Task: estimate the PBEsol + Landauer transport result for molybdenum at the symmetric [1-10] tilt boundary Σ3 (112) of fcc copper (solute in place of Cu, solute density per area 1.6 nm⁻²) (remark: the same calculation in r2SCAN missed its lab check on pure metals' clean boundaries; what a magnetic solute adds depends strongly on the functional; the functionals differ on the solute's moment; may not be converged; its magnetic state is unsure).
Answer: specific resistance added to the clean boundary's 0.553 fΩ m², specific resistance 0.657 fΩ m², mean electron reflection probability 42.5 % and Landauer conductance per area 0.6473 ×10¹⁵ S/m²